Computed values

## short-circuited metal-insulator-metal stack (metal: Pt(111), insulator: wurtzite Al0.67Sc0.33N(0001)), 8 cation planes thick, ordered alloy with zigzag chains of the rarer cation, fcc Pt strained to fit the film, abrupt single-domain model, with Ti in place of the metal of the electrode's first plane at its top interface, polarized toward the top interface, planes counted from the interface that the polarization points away from
r2SCAN+rVV10 results
remark: not checked against measurements; an electrode reconstructed
density of states at the Fermi level in cation plane 7: 0.0084 per eV per cation
density of states at the Fermi level in cation plane 8: 0.059 per eV per cation

## SiMe3Cl adsorbed on fluorinated bixbyite In2O3(111), with 10.1 F per nm², coverage 0.56 per nm², reacted: split into SiC3H9 (on F) and Cl (on In), 1 Si-Cl bond opened
rev-vdW-DF2//r2SCAN+rVV10 results
remark: not checked against measurements; one of several forms of this termination; other products may be lower
reactive adsorption energy from the gas (negative if exothermic): -1.61 eV

## CH3CH(CH3)NCCH2 adsorbed on Ni/Si-terminated NiSi(010) (axes b < a < c)
r2SCAN+rVV10//rev-vdW-DF2 results
remark: the same calculation in rev-vdW-DF2 missed its lab check
adsorption energy (negative if bound): -3.32 eV
formation energy (against CH4(g), NH3(g) and H2(g)): 3.58 eV

## dissociation of adsorbed HCOOH into adsorbed HCOO and H on Mo(321) with 1.2 preadsorbed ethylbenzene molecules per nm², 1.67 nm² cell, PhEt: ethylbenzene
RPBE//rev-vdW-DF2 results
activation barrier from the adsorbed reactant: 0.60 eV
reverse activation barrier from the separately adsorbed products: 2.13 eV